* a-Ga-Zn-O (cation ratio Ga:Zn = 5:1), O atom (bonded to 2 Ga and 1 Zn; 3.84 Å from the defect) at interstitial H (charge +1; as a hydroxyl; nearest metals Ga at 2.4 Å, Ga at 2.4 Å, Ga at 2.8 Å, Zn at 2.9 Å and Ga at 3.0 Å): HSE06 on r²SCAN geometries (remark: such values missed their lab check; a learned potential made the glass) C_Q(¹⁷O) 5.52 MHz